First-principles data

hexagonal BeNaAs [P-6m2] was studied in r2SCAN meta-GGA (remark: doubtful), where its mean electron effective mass equals 0.39 electron masses. monoclinic ordered In0.6Ga0.2Al0.2P [Cm] was studied in DFT-LDA, where its mean electron effective mass equals 0.08 electron masses. trigonal Mn2BeO8 [P-3m1] was studied in r²SCAN+D3(BJ), where its mean electron effective mass equals 2.63 electron masses. Al7PSb6 [I-4m2] was studied in OFR2, where its mean electron effective mass equals 0.24 electron masses. Within PBEsol+D3(BJ), Li3AgCl4 [I-42m] is found to have a mean electron effective mass of 0.47 electron masses. Within DFT (PBEsol), monoclinic Pb2Cs2STe2 [C2/m] is found to have a mean electron effective mass of 0.61 electron masses. trigonal InLiCs2F6 [P-3m1] was studied in r2SCAN meta-GGA, where its mean electron effective mass equals 0.59 electron masses. TiSi5C6 [R3] was studied in DFT (PBEsol), where its mean electron effective mass equals 0.62 electron masses. trigonal Al2GaAs3 [P31m] was studied in HLE17, where its mean electron effective mass equals 0.11 electron masses. hexagonal CaBaOTe [P63mc] was studied in DFT (PBEsol), where its mean electron effective mass equals 0.34 electron masses. Within r²SCAN+D3(BJ)-ATM, K5NaO2Po [P4/mmm] is found to have a mean electron effective mass of 0.41 electron masses. Sr2Zn2Sb2O [P63/mmc] was studied in r2SCAN meta-GGA, where its mean electron effective mass equals 0.26 electron masses. tetragonal Al3AsSb2 [P-4m2] was studied in r²SCAN+rVV10, where its mean electron effective mass equals 0.20 electron masses. Within r²SCAN+D4, Al2S2Se [I41md] is found to have a mean electron effective mass of 0.38 electron masses. W2Mo2Te5Se3 [Pm] was studied in r²SCAN+rVV10 (remark: doubtful: two programs disagree under rVV10), where its mean electron effective mass equals 0.73 electron masses. Within rev-vdW-DF2, rhombohedral ordered In0.5Al2.5N2P [R3] is found to have a mean electron effective mass of 0.25 electron masses.